Simulation summary

- MgSc$_{3}$Pd$_{2}$(110) slab (No. 123), 9.5 Å film: HSE06 theoretical band gap 0.00 eV
- CoNi$_{2}$Ga$_{6}$(10$\bar{1}$0) slab (No. 164), 6.9 Å film: HSE06 theoretical band gap 0.00 eV
- Na$_{6}$AsBi(11$\bar{2}$0) slab (No. 187), 7.9 Å film: HISS theoretical band gap 0.37 eV
- Fe$_{2}$B (diiron boride) (No. 140), (100) face, 5.0 Å film: HSE06 theoretical band gap 0.00 eV [lab value: bulk Fe2B (I4/mcm): band gap = 0 eV (a metal, no gap)]